crystal	space group	functional	remark	ΔH$_{f}$ [eV per atom]	experiment
Na$_{2}$SO$_{4}$-V	-	PBE+D3	doubtful: it includes the strain energy of another functional's geometry	-1.83	formation enthalpy -1384.5 kJ/mol (298 K)
Cu$_{4}$SnAs	P4mm	DFT-LDA	doubtful: it includes the strain energy of another functional's geometry	0.04	-